DFT results

Task: estimate the PET-OMAD-S (machine-learned potential) result for rocksalt SnSe.
Answer: Hill shear modulus 22.42 GPa, VRH Young's modulus 59.40 GPa, C11 136.3 GPa, C12 16.61 GPa, C44 9.94 GPa and Poisson's ratio νH in the Hill approximation 0.325
Experimentally, SnSe (α, Pnma) has a shear modulus of 16 GPa, a Young's modulus of 39 GPa and a Poisson's ratio of 0.22.

Q: What does HSE06@PBE give for the (110) surface of vacancy-ordered double perovskite PbCs₂Cl₆ (Fm3̄m, no. 225) (slab thickness = 7.7 Å)?
A: The ionization energy is 8.33 eV.

Task: estimate the r2SCAN meta-GGA result for a neutral germanium vacancy (V(Ge)) (site 2 of 3) in tin germanide (SnGe) (P3m1, no. 156) (simulation box of 24 atoms) (remark: doubtful).
Answer: density of states N(E) averaged over approximately EF ± 0.4 eV 0.291 states/eV per atom

Task: estimate the PET-MAD-S 1.6 (machine-learned potential) result for the (112̄0) surface of MoNaSO (R3m, no. 160) (slab thickness = 4.6 Å) (remark: doubtful: the cells may differ in a second way, such as a distortion that only some of them made, so their differences needn't come from the stated change).
Answer: specific surface energy 0.54 J/m^2

Task: estimate the SevenNet-l3i5 (machine-learned potential) result for the (11-20) surface of InAlPAs (R3m) (4.1 Å film).
Answer: specific surface energy 0.47 J/m^2

Q: What does HSE06 hybrid DFT give for indium aluminum oxide (InAlO₃) (R3c, no. 161)?
A: The theoretical minimum direct energy gap is 3.868 eV.

Q: What does HSE06@PBE give for a sheet of Sn3S2Se4 (Cm) (2 layers)?
A: The theoretical minimum direct energy gap is 1.348 eV.

Task: estimate the optB86b-vdW result for Ti6Ir7Al16 (Fm-3m) (remark: doubtful).
Answer: density of states N(E) averaged over approximately EF ± 0.4 eV 0.468 states/eV per atom

Task: estimate the PET-OMat-S (machine-learned potential) result for a neutral nitrogen vacancy (V(N)) (site 2 of 4) in GeSi₂N₄ (P2₁/m, no. 11) (28-atom supercell, referenced to the pure elements).
Answer: defect formation enthalpy ΔHf 3.15 eV

Task: estimate the MS2 result for Ga₅N₂Sb₂As (C2, no. 5) (remark: doubtful: it includes the strain energy of another functional's geometry).
Answer: mixing energy relative to Ga₅N₂As₃ and Ga₅N₂Sb₃ in the C2 structure 16.88 meV atom⁻¹

Task: estimate the SevenNet-0 (machine-learned potential) result for Sn6Ge8Si5C (Pm).
Answer: mean atomic volume 24.6 Å³/atom

Q: What does WC give for ZnCd3O4 (P-43m)?
A: The mean atomic volume is 15.0 Å³/atom.